r2SCAN run on Nb2SiO5 (C2/m) finished: formation energy from the elements = -2.70 eV/atom
r2SCAN run on GdV (C2/m) finished: formation energy from the elements = 0.07 eV/atom
r²SCAN+U run on NiBF6 (P1) finished: cell volume per atom = 13.4 Å³ per atom
HSE06+D3 run on Sc2TiSb2S8 (C2/m) finished: net spin moment = 0.00 μ_B/atom
r²SCAN+rVV10 run on Y2LaP3 (P63/mcm, No. 193) finished: cell volume per atom = 25.1 Å³ per atom
r²SCAN+rVV10 run on Sb4As2Te3 (P-3m1, No. 164) finished: formation energy from the elements = -0.06 eV/atom
r²SCAN+rVV10 run on IrCr2Se5 (P21/m, No. 11) finished: cell volume per atom = 19.8 Å³ per atom
r²SCAN+rVV10 run on TiCuSbS4 (Pnma, No. 62) finished: crystallographic density Dx = 4.12 g cm⁻³, formation energy with respect to competing phases = 51 meV per atom, atomisation energy per atom = 4.25 eV/atom, total DOS at the Fermi energy = 0.29 per eV per atom
r²SCAN+rVV10 run on NbGaSbO5 (C2/c, No. 15) finished: crystallographic density Dx = 6.05 g cm⁻³, formation energy with respect to competing phases = 69 meV per atom
r²SCAN+rVV10 run on La3As4 (P21/m, No. 11) finished: crystallographic density Dx = 6.12 g cm⁻³, formation energy with respect to competing phases = 77 meV per atom, atomisation energy per atom = 5.07 eV/atom, total DOS at the Fermi energy = 0.28 per eV per atom
the RPA on a second structure type (on r²SCAN's orbitals) run on NiScAs (F-43m, No. 216), type: ZrBeSi finished: relative energy of the ZrBeSi-type phase in the random-phase approximation = 63 meV per atom, absolute RPA energy difference relative to the ZrBeSi-type structure = 63 meV per atom
r2SCAN run on Na2Mg6(CO3)7 (P-3c1), species: CO2, start: crystal finished: weight fraction released as CO2 in the first step = 36 %
HSE06 run on CaNbO3F (Pna21) finished: formation energy from the elements = -3.14 eV/atom
r²SCAN+U run on HoCr2O5 (P21/c) (remark: 4f moments left out) finished: E(lowest non-FM order) − E(FM) = -1 meV per magnetic atom
PBEsol+DMFT at 600 K, paramagnetic run on Li3Fe2O5 (C2/c) finished: largest single-axis instantaneous local moment from dynamical mean-field theory = 4.65 Bohr magnetons, largest long-time local moment (z component, paramagnetic DMFT) = 4.61 Bohr magnetons, paramagnetic DFT+DMFT gap = 0.0 eV
r²SCAN+rVV10 run on NiP2Se7 (P212121, No. 19) finished: cell volume per atom = 24.3 Å³ per atom
r2SCAN run on V2Ta4Sr7O21 (P1, No. 1) finished: formation energy with respect to competing phases = 24 meV per atom
r2SCAN run on LaB3C3 (Pm-3n) finished: crystallographic density Dx = 5.81 g cm⁻³, formation energy with respect to competing phases = 309 meV per atom, atomisation energy per atom = 6.59 eV/atom
r2SCAN run on Co2YLuC2 (P42/mcm, No. 132) finished: rigidity modulus = 70 GPa, modulus of elasticity = 180 GPa
r²SCAN+rVV10 run on LaScC2 (Pbam) finished: net spin moment = 0.00 μ_B/atom
r2SCAN run on Bi2Ra4O9(10-2) surface (P-1, No. 2) (remark: may be polar) finished: surface energy per unit area = 0.80 J/m^2
r²SCAN+U run on Ni3PtO5 (C2/m) finished: largest site-resolved magnetic moment = 1.68 Bohr magnetons, μ_0M_s = 0.00 T, E(lowest non-FM order) − E(FM) = -51.8 meV per magnetic atom
r²SCAN+rVV10 run on IrO(AsO4) (P212121) finished: crystallographic density Dx = 6.51 g cm⁻³, formation energy with respect to competing phases = 128 meV per atom, atomisation energy per atom = 4.49 eV/atom
r²SCAN+rVV10 run on Ta2Te5 (C2/m, No. 12) finished: formation energy from the elements = -0.33 eV/atom